Computed values

According to PBE0-D3(BJ)//ωB97X-D3(BJ), the gas-phase electron–CF2Cl collision process yielding the CFCl⁺ fragment ion, a neutral F atom and 2 free electrons (remark: not checked against measurements) has a 0 K thermochemical threshold energy of 14.07 eV.